Computed values

At the r2SCAN+rVV10 level, SrMgSnZrO<sub>6</sub> in No. 82 (remark: doubtful: it includes the strain energy of another functional's geometry) shows an E<sub>mix</sub> (ref. Sr<sub>2</sub>SnZrO<sub>6</sub> and Mg<sub>2</sub>SnZrO<sub>6</sub>, both I4/m) of -20.66 meV per atom.